First-principles data

At the PBEsol ΔSCF on r²SCAN geometries level, Ga on Si's site next to Pt on Si's site in diamond cubic Si (Fd-3m) (charge +1, atom: Si with 1 Pt at 2.35 Å and 3 Si at 2.37 to 2.38 Å, 2.3 Å from the defect) (remark: such values missed their lab check; one k-point can split like atoms by about 0.3 eV; the frozen core may make Si's shifts 10 to 20% too large; less sure, as charge may have moved towards the hole) shows a Si 2p BE shift vs. pristine crystal of 0.48 eV. According to optB88-vdW//rev-vdW-DF2, AlH3F_ads on rhodium (111) (remark: the same calculation in rev-vdW-DF2 missed its lab check) has a ΔEf (vs. Al(s), HF(g), H2(g)) of -4.51 eV. According to r²SCAN+rVV10, rock salt GaN with Ca on 12.5% of the cation sites and Ti on 12.5% of the cation sites (stress-free, one quasi-random Ga36Ca6Ti6N48 cell) has an effective coordination number of gallium of 4.3, a mean bond distance of Ga to its bonded neighbours of 2.024 Å, an effective coordination number of titanium of 4.5, a mean bond distance of Ti to its bonded neighbours of 2.014 Å, an effective coordination number of calcium of 5.8 and a mean bond distance of Ca to its bonded neighbours of 2.403 Å. At the r²SCAN+rVV10 level, a loss peak (mostly the O-H stretch of OH bonded to Si) in the infrared difference spectrum (after less before, reacting groups only, field normal to the surface, 20 cm-1 line width) of the step O-H* + HfBr4 → O-HfBr3* + HBr on α-cristobalite SiO2(101) with a single-silanol density of 4.9 nm⁻² (1.6 nm² cell) (remark: such values missed their lab check in r2SCAN+rVV10; the product may have lower forms) shows a band position (harmonic approximation) of 3779 cm^-1. According to optB88-vdW//r²SCAN+rVV10, H2O adsorbed on a full inhibitor layer of CF3COOH (bound by CF3COOH + NH2* → C2O2F3* + NH3; 3.4 per nm²) on a-Si3N4 with an areal density of 4.3 per nm² for NH2 and 4.3 per nm² for NH (1.16 nm² cell) (remark: r2SCAN+rVV10 missed its lab check on layers' densities and losses; one patch of a glass that a learned potential made; the slab has a lower form) has a non-dissociative adsorption energy (negative if bound) of -0.64 eV. At the HSE06 (relaxed in HSE06) level, an interstitial O2 molecule in a-InGaZnO of composition In:Ga:Zn = 10:1:1 (mean over sites beside voids, Fermi level at the conduction band minimum, against O2 gas) (remark: a learned potential made the glass; not checked against measurements, and a related check on crystals missed; without dispersion) shows a ΔEf (charge 0) of 1.22 eV, a ΔEf (charge -1) of 0.86 eV and a ΔEf (charge -2) of 0.43 eV. At the r2SCAN meta-GGA level, the NbOI2-type NbOCl2 monolayer (at +2% biaxial strain, relaxed from a polar start) (remark: not checked against measurements) shows a lattice constant along the metal-oxygen chain axis of 3.958 Å, a lattice constant along the halogen-bridged axis of 6.847 Å, a distance between the top and bottom atomic planes of 3.87 Å, a metal dimerization (long minus short metal-metal distance across the halogen bridges) of 0.888 Å, a 2D electric polarization in the plane of the sheet of 204 pC/m and a metal-ion effective charge averaged over its polar off-centering of 8.9 e. At the ωB97M-V//ωB97X-D3(BJ) level, the gas-phase dissociation Zr(iPr)(OMe)3⁻ → Zr(OMe)3 + iPr⁻ (remark: not checked against measurements; the ion is at best metastable) shows a dissociation energy D_0 of 2.52 eV.